First-principles data

- Ag [Fm-3m], In-Pt complex formed by replacing two Ag atoms with one In and one Pt, supercell of 108 sites, pair distance 5.03 Å, ideal sites 5.03 Å apart, 2 shared host neighbours: PBEsol on rescaled r²SCAN geometries (remark: the same calculation in r2SCAN missed its lab check on indium's pairs in Cu and Ag; may not be converged with the k-mesh) pair binding energy (positive when binding is favorable) -0.001 eV